Computed values

r2SCAN+rVV10 run on pristine (0001) facet of β-phase Si3N4, surface Si atom (bonded to 3 N, and to O of the adsorbate; 0.3 Å below the adsorbate-free surface's top heavy atom) beside reacted acetic acid (split into C2H3O (on N and Si) and OH (on Si)), 0.67 nm⁻² coverage (remark: the surface is metastable, as it has a lower form; other products may be lower) finished: smallest bond length d(Si–N) = 1.62 Å, largest bond length d(Si–N) = 1.79 Å, Si(surface)-O(adsorbate) bond distance = 1.73 Å
rev-vdW-DF2 run on (0001) face of bare ruthenium, ordered monolayer of the thiol C8H18S (R-SH → RS* + ½ H2, R = octyl), Γ = 5.29 molecules nm⁻², 1/cell (remark: this kind of calculation missed its lab check; such tilts were far too large) finished: inclination of the molecular tails to the surface normal = 30 °
rev-vdW-DF2 run on CoSi2(331) surface [Fm-3m, #225], outer planes as cut: Co/Si/Si/Co at depths of 0.0/0.3/0.9/1.2 Å (remark: not checked against measurements) finished: work function = 4.80 eV [lab value: CoSi2 (Fm-3m): work function 4.62 eV (polycrystal)]
r2SCAN ΔSCF run on monoclinic HfO2(010) between TiN(001) electrodes with 7.5 more O per nm², O atom (bonded to 4 Ti at 2.00 to 2.31 Å; 0.3 Å from the defect's centre; 0.3 Å into the electrode from the electrode's outer plane) at an N vacancy (in the electrode's outer plane) in a stack (remark: atoms' shifts narrowly missed their lab check; one small model of the interface; includes a wider rearrangement of the stack; atoms move off their sites) finished: O 1s CLS vs. the same atom with the defect absent = 0.04 eV
r2SCAN+rVV10 run on 4-cation-layer free-standing (0001) slab of hexagonal wurtzite AlN (P63mc), 2×2 cell, with 1 × (N³⁻ added on the positive face and N³⁻ taken off on the negative face) per 33 Å² cell (remark: not checked against measurements) finished: average bond length in cation layer 1 from the positive polar surface = 1.898 Å, average bond length in cation layer 2 from the positive polar surface = 1.890 Å, average bond length in cation layer 3 from the positive polar surface = 1.882 Å, average bond length in cation layer 4 from the positive polar surface = 1.817 Å
r2SCAN + T-matrix and Boltzmann transport run on zinc blende InP, Au at the In position (Au_In), charge q = 0, 2S = 2, n_def = 1×10²⁰ cm⁻³ (remark: this method missed its lab check; leaves out scattering by the defect's spin or reorientation; sensitive to a small gap between the defect's levels) finished: mean defect-induced phonon scattering rate at 0.5 THz = 4.5 ns⁻¹, mean defect-induced phonon scattering rate at 1 THz = 300 ns⁻¹, mean defect-induced phonon scattering rate at 1.5 THz = 92 ns⁻¹, mean defect-induced phonon scattering rate at 2 THz = 60 ns⁻¹, mean defect-induced phonon scattering rate at 3 THz = 38 ns⁻¹
rev-vdW-DF2 run on dissociation of adsorbed CH3CH into adsorbed CH3C and an adsorbed H atom on Ni-terminated δ-Ni2Si(100) (axes b < a < c) finished: C–H distance in the transition state, breaking bond = 1.77 Å, modulus of the imaginary harmonic frequency of the transition structure on a rigid slab = 555 1/cm, net Bader charge of the adsorbate at the transition state = -0.86 e, change in forward activation energy on including zero-point energy = -0.15 eV
harmonic transition-state theory on optB88-vdW//rev-vdW-DF2 run on removal of one Cl from adsorbed cyclopentadienyltitanium trichloride by AlCl3* to give CpTiCl2* and AlCl4* on Al-terminated Al3Ti(110) (remark: the same calculation in rev-vdW-DF2 missed its lab check on barriers; a lower path, on which other bonds change too, may exist) finished: lg(kf/s⁻¹) at 200 °C, site-normalised, unit coverages = 5.8, lg(kf/s⁻¹) at 300 °C, site-normalised, unit coverages = 6.8, lg(kf/s⁻¹) at 400 °C, site-normalised, unit coverages = 7.5, log10 of the site-normalized backward rate constant in s⁻¹ at unit coverages, 300 °C = 4.5
HSE06 on r2SCAN geometries run on amorphous InGaZnO4 quenched at 3 K/ps, O atom (bonded to 3 In; 3.68 Å from the defect) at an O vacancy (charge 0; the missing O was bonded to 1 In, 1 Ga and 1 Zn; nearest metals Ga at 1.5 Å, Zn at 1.8 Å, In at 1.8 Å, In at 3.4 Å and Zn at 3.4 Å) (remark: such values missed their lab check; a learned potential made the glass) finished: ¹⁷O C_Q = 4.30 MHz
HSE06 ΔSCF on r2SCAN+rVV10 geometries run on fluorinated m-HfO2(-111) at a coverage of 18.3 F atoms nm⁻², Mo atom (bonded to 6 C) of intact adsorbed Mo(CO)6, 0.76 nm⁻² coverage (remark: not checked against measurements; the surface is metastable, as it has a lower form; a bond of the surface opens; less sure for a transition metal in a compound) finished: core-level Mo 3d5/2 binding-energy shift (relative to Mo bonded to 6 C in gaseous hexacarbonylmolybdenum) = -0.08 eV
PBEsol on r2SCAN geometries run on AlAs [F-43m, #216], twin lamella with a thickness of 3d (d = interplanar spacing) on (111), for the two interfaces together finished: electron potential-energy step across the fault, towards the cation face = 0.048 eV
DD-PBE0 run on N_O defect in amorphous In2O3, oxygen position formerly bound to four indium atoms at 2.09, 2.14, 2.21 and 2.27 Å, Fermi level at the bottom of the conduction band, relative to half a molecule each of N2 and O2 (remark: a learned potential made the glass; not checked against measurements, and a related check on crystals missed; a single hole may be bound too weakly; one site in one model) finished: energy required to form the defect in charge state 0 = 5.19 eV
r²SCAN run on 4H-SiC [P63mc, #186], H–Ga defect pair (H_i–Ga_Si), 4H polytype, charge 0, C1 symmetry, local vibrational mode: the 2nd highest of 3, a bend or wag of H across its bond to C finished: harmonic wavenumber ν̃ = 1319 1/cm, harmonic wavenumber with deuterium substituted for the hydrogen atom of the defect = 997 1/cm, harmonic vibrational frequency with carbon-13 substituted for carbon-12 at a neighbouring site 1.10 Å from the defect's hydrogen atom = 1315 1/cm
LDA run on wurtzite-structure GaN containing 33.3 at.% calcium and 16.7 at.% niobium relative to total cations, zero stress, one Ga24Ca16Nb8N48 special quasirandom structure (SQS), single-domain (remark: the same calculation in r2SCAN+rVV10 missed its lab check; uncertain, as one strain is very soft; functionals disagree widely) finished: piezoelectric strain coefficient d33 = 30.0 pm/V
PBE0-D3(BJ) run on gaseous In(OAc)3 finished: shortest In-O bond length (center to ligand) = 2.193 Å, longest center-to-ligand In-O distance = 2.196 Å, intrinsic atomic orbital charge on the central In = 1.41 e, net Bader charge on the In center = 1.98 e
PBEsol run on wz-GaN with a cation-site Lu concentration of 16.7%, ε = +2% (biaxial), (0001) film, Ga40Lu8N48 SQS supercell, collective wurtzite-to-wurtzite inversion via the layered-hexagonal geometry (remark: the same calculation in r2SCAN+rVV10 missed its lab check; real films switch at far lower fields) finished: intrinsic coercive field from max. dE/dP along the path, forward switching = 28.0 MV/cm, intrinsic coercive field for backward switching, from the steepest slope of the energy path = 28.3 MV/cm